At the PBEsol on HSE06 geometries level, a nearest-neighbor Al_Zr–N_O pair in m-zirconium oxide (charge -1, spin 1/2, on the O site with 3 Zr at a mean 2.09 Å, about C1 symmetry, nucleus: Zr with 6 O at 2.05 to 2.31 Å and 1 N at 2.22 Å, 2.22 Å from the atom with the most spin) (remark: this charge is never the stable one; the isotropic part is numerically unsure by about 3 MHz; the isotropic part lacks core polarization) shows an isotropic ⁹¹Zr HFCC of 12.3 MHz.